DFT results

HSE06 run on Nb2TiSiC4 (P3m1), Bi incorporated on the Nb sublattice (Bi_Nb) (site 2 of 2), 1-in-8 replacement (remark: doubtful: it includes the strain energy of another functional's geometry) finished: substitution energy = 4.38 eV
r2SCAN run on BaNi4O8 (R-3m), Sn substituting for Ni (site 1 of 2), 1 in 8 (remark: doubtful: it includes the strain energy of another functional's geometry) finished: substitution energy = -2.04 eV
LDA run on Bi2Ge3O9 (P63/m), Re incorporated on the Bi sublattice (Re_Bi), 1-in-4 replacement (remark: doubtful: it includes the strain energy of another functional's geometry) finished: substitution energy = 3.61 eV
HSE06 run on L10 VRh, Hf incorporated on the vanadium sublattice (Hf_V), 1-in-16 replacement (remark: doubtful: it includes the strain energy of another functional's geometry) finished: substitution energy = -0.87 eV